crystal, system, theory, remark, result
amorphous Si57Al27Mg16 oxide, -, r2SCAN, a learned potential made the glass, static relative permittivity εr 5.893
amorphous Al2O3, Ga substitutional on Al, HSE06, this method failed its lab check; a learned potential made the glass; often metastable, "std. dev. of the 0/-1 charge transition level (above VBM, over sites) 0.36 eV"
amorphous Y62Mg38 oxide, -, r2SCAN, a learned potential made the glass, static relative permittivity εr 15.939
amorphous IGZO (In:Zn:Ga = 60:27:13), -, r2SCAN+rVV10, a learned potential made the glass, electronic dielectric constant 4.38; total static dielectric constant 15.4
"amorphous C:H (49 at.% H, 1.536 g/cm3)", -, r2SCAN+rVV10, a learned potential made the glass, harmonic heat capacity at 100 K 0.339 J g⁻¹ K⁻¹; harmonic heat capacity at 150 K 0.546 J g⁻¹ K⁻¹; harmonic heat capacity at 200 K 0.746 J g⁻¹ K⁻¹; harmonic heat capacity at 250 K 0.948 J g⁻¹ K⁻¹; harmonic heat capacity at 300 K 1.15 J g⁻¹ K⁻¹; harmonic heat capacity at 400 K 1.54 J g⁻¹ K⁻¹
amorphous (Ti0.89Si0.11)O2, -, r2SCAN+rVV10, a learned potential made the glass, "Cahill–Pohl κ_min at 300 K 1.2 W/mK; κ_min (Cahill-Pohl, high-T limit) 1.4 W/mK; speed of sound (longitudinal) 6.01 km s⁻¹; shear wave speed 3.37 km s⁻¹"
"amorphous cobalt-aluminum-silicon-boron (74 at.% Co, 5 at.% Al, 7 at.% Si and 14 at.% B)", -, r2SCAN, a learned potential made the glass; this method failed its lab check, lattice thermal conductivity at 300 K 0.89 W/mK
amorphous (Al0.59La0.41)2O3, -, r2SCAN+rVV10, a learned potential made the glass, mass density (ρ) 4.68 g/cc